r2SCAN+rVV10 gives Bi(0001)/Sn-ended CaSnO3(010) (orthorhombic perovskite type) a spacing of 2.30 Å. r2SCAN+rVV10 with HSE06 band edges predicts that P21/c MoO2(010) on Pnma BaCO3(001) (remark: this method failed a lab check: a barrier's change between two metals on one substrate) has an electron barrier of 5.20 eV and a hole barrier of 1.07 eV. r2SCAN+rVV10 predicts that defect chalcopyrite ZnIn2Se4(100) on top of B1 MgO(100) has a work of separation of 0.187 J/m², a shortest distance across of 2.95 Å and an interface dipole of -0.0584 eV. DFT-r2SCAN gives the La impurity in Cu at T = 800 K a free energy of segregation to grain boundaries of -1.87 eV, a segregation energy at the deepest site of -2.42 eV and a volume added per dissolved atom of 22.4 Å³. r2SCAN+rVV10 with HSE06 band edges predicts that hexagonal MoSe2(0001) covered by tetragonal AgInSe2(110) has a valence offset (film less substrate) of -0.470 eV and a conduction offset (film less substrate) of -0.988 eV. r2SCAN+rVV10 predicts that cubic TiN(100) on top of trigonal CaCd2P2(0001) has a shortest distance across of 2.43 Å and an interface dipole of -0.497 eV. r2SCAN+rVV10 predicts that tetragonal V3B2(100) on top of orthorhombic Sr3Sn2O7(100) (remark: this method failed a lab check: work of separation) has a work of separation of 2.25 J/m². DFT-r2SCAN gives the amorphous SiO2/HfO2 interface modified by an oxide layer of 50 at.% In and 50 at.% Sr on a cation basis (remark: a learned potential made the glass) an added thickness of 2.42 Å and an energy per cation from its crystalline oxide of -0.475 eV.